We ran r²SCAN on tetragonal CuScOS (space group P4/nmm, #129) and found that its lattice constant a is 3.633 Å, its lattice constant c is 8.261 Å, its density is 4.770 g/cm³ and its mean distance to the nearest neighbour is 2.237 Å.

When tetragonal Cs2AsOF5 (space group I4mm, #107) is calculated with r2SCAN+D3(BJ)-ATM (remark: doubtful), the hole mass (harmonic mean over directions) is 3.336 m_e.

We ran r²SCAN on rhombohedral InLaTe2 (space group R3m, #160) and found that its density is 5.532 g/cm³, its mean distance to the nearest neighbour is 3.282 Å and its mean distance from La to its 6 nearest neighbours is 3.244 Å.

When hexagonal InTa4GeN2 (space group P-6m2, #187) (on the lattice of V4InGeN2) is calculated with HSE06, the density of states within about 0.2 eV of the Fermi level is 0.311 states/eV per atom.

We ran HSE06+D3(BJ) on trigonal TiZrHfS6 (space group P3m1, #156) and found that its formation energy is -1.75 eV per atom.

We ran SG4 on SrNiSeO6 (space group P312) (at 4 GPa) and found that its lowest optical phonon at the zone centre (negative if imaginary) is 134.3 cm⁻¹.

We ran HSE06 on Cs2PbBr2ClI (space group I4mm) (remark: doubtful: it includes the strain energy of another functional's geometry) and found that its energy of mixing from Cs2PbBr3I and Cs2PbCl3I in the I4mm structure is 11.20 meV/atom.

We ran PET-OMat-S (machine-learned potential) on rhombohedral ordered Mg0.25Zn0.75S0.5Te0.5 (space group R3m, #160) (remark: without LO-TO splitting) and found that its highest zone-center phonon is 325 cm⁻¹.

We ran PBEsol on TiCu2Ga (space group P63/mmc) and found that its bulk modulus is 147 GPa.

When monoclinic PdKCsI2Cl2 (space group P2/m, #10) is calculated with HSE06, the volume is 39.2 Å³ per atom.

When Sn2Ge3 (space group Imma) is calculated with r²SCAN, the formation energy is 0.06 eV per atom.

When AlB2N3 (space group P3m1) (at 10 GPa) is calculated with LDA, the volume is 7.0 Å³ per atom.

When rhombohedral Bi2PbS4 (space group R-3m, #166) is calculated with GAM, the calculated smallest direct gap is 1.119 eV.

When tetragonal SnSi5 (space group I-4m2, #119) (at 3 GPa) is calculated with HSE06, the calculated smallest direct gap is 0.893 eV.

We ran r²SCAN on monoclinic BiLaO2Se (space group P21/m, #11) (-1.5% uniaxial strain along [001]) and found that its energy relative to the unstrained cell is 1.685 meV/atom and its uniaxial stress, positive in tension is -1.697 GPa.

When tetragonal ZnY3 (space group P4/mmm, #123) is calculated with optB86b-vdW, the density of states within about 0.4 eV of the Fermi level is 1.254 states/eV per atom.